Calculated properties

Task: estimate the r2SCAN result for F on O's site next to interstitial H in monoclinic HfO2 in P21/c (on the O site with 4 Hf neighbours at a mean 2.20 Å, net spin 1 μB at charge -1 and 0 μB at charge -2, in a metastable form at charge -1) (remark: it has rearranged away from the named sites; one charge is never the lowest (negative U); the host also self-traps holes; such energies were too low in their lab check).
Answer: vertical luminescence energy for valence-band hole capture, initial defect charge -2 3.59 eV